Computed values

Compound  Symmetry  Case  Theory  Remark  Result
the reaction C6H6* → cyclo[CCHCHCHCHCH]* + H* on Al-terminated Al3Ti(110)  -  -  harmonic transition-state theory on RPBE//rev-vdW-DF2  the reactant is unbound in this method, so this means little  base-10 logarithm of the forward reaction rate constant in s⁻¹ at 200 °C -4.5; base-10 logarithm of the forward reaction rate constant in s⁻¹ at 300 °C -1.6; base-10 logarithm of the forward reaction rate constant in s⁻¹ at 400 °C 0.5
CaGe  Cmcm  r2SCAN structure, axes c < a < b  HSE06 + Boltzmann transport with a constant mean free path  not checked against measurements  Δρ_⊥/ρ_0 (orbital, averaged over three axes, Bλ = 100 T·nm) 0.63 %; Δρ_⊥/ρ_0 (orbital, averaged over three axes, Bλ = 1000 T·nm) 32 %; three-axis-averaged longitudinal orbital magnetoresistance at Bλ = 100 T·nm 0.21 %; three-axis-averaged longitudinal orbital magnetoresistance at Bλ = 1000 T·nm 6.2 %
osbornite (titanium mononitride)  -  diffusion of the Pt(Ti)-v(Ti) complex, path: the lowest for long-range travel  r2SCAN  not checked against measurements  minimum eigenvalue of ΔP_ij = P_ij(saddle) − ⟨P_ij(ground state)⟩, averaged over orientations, P being the elastic dipole tensor (positive for expansion) 3.8 eV; middle eigenvalue of ΔP = P_saddle − ⟨P_ground state⟩, with ⟨ ⟩ the average over orientations (positive for lattice expansion) 4.1 eV; max. principal value of the migration dipole tensor, transition state minus orientational average of the ground state (> 0 for expansion) 27.2 eV
bare TiN(100) compared with a-Si3N4 terminated by 4.3 NH2 and 4.3 NH groups per nm²  -  initial uptake of RuO4 after the inhibitor pyrrole (100 Pa; a layer with a one-molecule gap in each cell wherever it stays), precursor at 10 Pa  transition-state theory on optB88-vdW//r2SCAN+rVV10 (no better than guessing on published processes)  r2SCAN+rVV10 missed its lab check on sticking probabilities; first steps on ideal surfaces, not a film's selectivity; one patch of a glass that a learned potential made; the slab has a lower form; this approach missed its lab check on selectivity; uptake on Si3N4 is rough; uptake on TiN(100) may be too high  log10(rate on TiN(100) / rate on Si3N4) at 150 °C 7.9; log10(rate on TiN(100) / rate on Si3N4) at 250 °C 7.3
S⁻ + NbS dissociation channel of isolated NbS2⁻  -  -  ωB97M-V//ωB97X-D3(BJ)  not checked against measurements  0 K dissociation energy 4.99 eV
gaseous La(mmp)3  -  mmp: 1-methoxy-2-methyl-2-propoxo  PBE0-D3(BJ)  -  permanent dipole moment 2.44 D; HOMO level -6.21 eV; calculated HOMO–LUMO gap 5.87 eV; ZPVE 1245.9 kJ/mol; S°(298 K) 791 J/(mol K); harmonic wavenumber of the most intense infrared absorption 1010 cm⁻¹
otherwise bare Si(001)-(2×1)  -  reaction F* + H* → HF(g) (recombinative desorption) at neighbouring atoms of two dimers in one row (Si-F and Si-H), 2.36 nm² cell  RPBE//r2SCAN+rVV10  r2SCAN+rVV10 missed its lab check on barriers  activation energy barrier (E_a) 2.52 eV; barrier for the back reaction of the adsorbed products 0.17 eV; max(E_j − E_i) over all states i and later states j of the reaction path, including the desorbed state 2.52 eV
an isolated pair of neutral Si and Rh atoms  -  lowest electronic state found, relative to the separate atoms  scalar-relativistic Hartree-Fock  not checked against measurements  interaction energy at a separation of 0.2 Å 11313.8 eV; interaction energy at a separation of 0.25 Å 6934.0 eV; interaction energy at a separation of 0.3 Å 4560.9 eV; interaction energy at a separation of 0.35 Å 3180.1 eV; interaction energy at a separation of 0.4 Å 2263.4 eV; interaction energy at a separation of 0.45 Å 1617.4 eV
Ru(0001), with a quarter layer of O in hcp hollows (2×2)  -  Zr atom (bonded to 4 N, and to O and Ru of the surface) of intact adsorbed Zr(NMe2)4, coverage 0.99 per nm²  PBEsol ΔSCF on r2SCAN+rVV10 geometries  not checked against measurements; less sure for a transition metal in a compound  core-level Zr 3d5/2 binding-energy shift (relative to Zr bonded to 4 N in gaseous Zr(NMe2)4, after adding the adsorbate-free surface's work function) 0.32 eV
H-transfer step from adsorbed CH3CC to the Mo(111) surface, CH3CC* → CH2CC* + H*  -  -  rev-vdW-DF2  -  d(C–H) at the transition state for the bond being cleaved 1.51 Å; magnitude of the TS imaginary frequency with the slab atoms held fixed 1055 cm⁻¹; net adsorbate charge at the transition state from Bader analysis -1.71 e; ZPE(TS) − ZPE(reactant state) -0.13 eV
amorphous InGaZnO_x (In/Ga/Zn molar ratio 2/3/1)  -  In atom (bonded to 5 O; 3.67 Å from the defect) at an O vacancy (charge +2; the missing O was bonded to 1 In and 2 Ga; nearest metals In at 2.2 Å, Ga at 2.2 Å, Ga at 2.3 Å, In at 3.4 Å and Zn at 3.4 Å)  r2SCAN  such values missed their lab check, which had only other elements; a learned potential made the glass  ¹¹⁵In NMR quadrupolar coupling parameter C_Q 164 MHz; quadrupolar asymmetry parameter η_Q 0.56
the reaction cyclo[CH(SiCl)CHCHCHCH]* → cyclo[CH(Si)CHCHCHCH]* + Cl* on Si-terminated TaSi2(10-12)  -  -  r2SCAN+rVV10//rev-vdW-DF2  the same calculation in rev-vdW-DF2 missed its lab check  activation energy from the adsorbed reactant 0.36 eV
adsorbed CHCCH on Cu(111)  -  -  RPBE//rev-vdW-DF2  the same calculation in rev-vdW-DF2 missed its lab check  formation energy referenced to gas-phase CH4 and H2 6.24 eV
pair of neutral Se and Bi atoms in vacuum  -  lowest electronic state found, head-on collision, by centre-of-mass energy  scalar-relativistic ωB97M-V  not checked against measurements; lacks spin-orbit coupling, which matters here  distance of closest approach at 1 eV 1.948 Å; distance of closest approach at 3 eV 1.873 Å; distance of closest approach at 10 eV 1.712 Å; distance of closest approach at 30 eV 1.494 Å; distance of closest approach at 100 eV 1.210 Å
amorphous In2O3  -  O atom (bonded to 3 In at 2.08 to 2.12 Å), defect-free, quenched sample 3  r2SCAN with semicore states  such values missed their lab check; a learned potential made the glass  ¹⁷O quadrupole coupling constant (C_Q) 4.85 MHz
BaZn5  Cmcm  r2SCAN structure, axes c < b < a  r2SCAN + Boltzmann transport with a constant mean free path  this method missed its lab check  ordinary R_H at 295 K (H ∥ a, low-field limit, negative if electron-like) 7.57 ×10⁻¹⁰ m³/C; ordinary Hall effect (OHE) coefficient in a weak b-axis magnetic field at 295 K (negative for electrons) 5.55 ×10⁻¹⁰ m³/C; low-field ordinary R_H (295 K, H ∥ c) -0.664 ×10⁻¹⁰ m³/C; ordinary R_H at 295 K (low-field limit, directional average, negative if electron-like) 4.15 ×10⁻¹⁰ m³/C
platinum (Pt)  Fm-3m  suspended 1.01 nm diameter [100]-oriented nanowire, 21 atoms per repeat  r2SCAN on rescaled PBEsol geometries  not checked against measurements  per-atom excess energy E_exc vs. bulk (0 K) 0.811 eV/atom; excess energy per unit nominal surface area at 0 K 2.16 J m⁻²
transformation of CH3C(O)OOH plus SiH(OH)(PH2)(SiH3) into CH3COOH plus Si(OH)2(PH2)(SiH3) under aqueous conditions  -  undissociated molecules at 1 mol/L in pure water, no explicit solvent  ωB97M-V/C-PCM//B3LYP-D4  checked against only a few measurements  reaction free energy at 25 °C -435.7 kJ/mol
HBr-covered Ge(100), 6.3 molecules/nm² adsorbed on the clean p(2×2) buckled-dimer reconstruction  -  removal of one surface atom as GeBr4(g), 1.28 nm² cell  HSE06//r2SCAN+rVV10  not checked against measurements; a rebuilt layer, which a real surface needn't reach; an upper bound  ΔE_rem (minimum over sites found, any ligands supplied by the surface) 2.98 eV
the gas-phase dissociation In(O2CH)2⁺ → In(O2CH) + O2CH⁺ (rearranged)  -  -  ωB97M-V//ωB97X-D3(BJ)  not checked against measurements  0 K dissociation energy 2.23 eV
reaction Hf(N(CH3)2)2* → Hf(CH3NCH2)(N(CH3)2)* + H* on Hf/N-terminated HfN(100)  -  -  RPBE//rev-vdW-DF2  the program warned about an electronic state; the barrier may be too low, as DFT didn't follow the whole path  activation energy from the adsorbed reactant 0.58 eV
polar orthorhombic (Pca21) ZrO2 with Y on 6.25% of the cation sites and Ta on 6.25% of the cation sites  -  stress-free, one quasi-random Zr28Y2Ta2O64 cell, uniform polarization reversal through the tetragonal structure  LDA  the same calculation in r2SCAN+rVV10 missed its lab check; real films switch at far lower fields  forward intrinsic coercive field (maximum-slope estimate from the switching path) 9.9 MV/cm; intrinsic coercive field from the maximum slope of the switching path, backward 10.0 MV/cm
gas-phase reaction SiF3(OiPr) → SiF2(OiPr) + F  -  -  a collision-limit estimate on PBE0-D3(BJ)  not checked against measurements  upper bound on log10(k∞/s⁻¹) at 200 °C -54.7; upper bound on log10(k∞/s⁻¹) at 300 °C -42.1; upper bound on log10(k∞/s⁻¹) at 400 °C -33.2
an isolated pair of neutral Ni and Hf atoms  -  lowest electronic state found, relative to the separate atoms  scalar-relativistic CCSD(T)  not checked against measurements  interaction energy at a separation of 0.3 Å 10960.5 eV; interaction energy at a separation of 0.35 Å 7230.7 eV; interaction energy at a separation of 0.8 Å 383.8 eV